Calculated properties

Ru (P63/mmc), H-N pair (interstitial H and interstitial N), 96-site supercell, 2.42 Å apart, sharing 3 host neighbours, H beside 6 Ru, N beside 6 Ru by PBEsol on rescaled r²SCAN geometries (remark: not checked against measurements) => binding energy E_b (positive values indicate an attractive interaction) -0.126 eV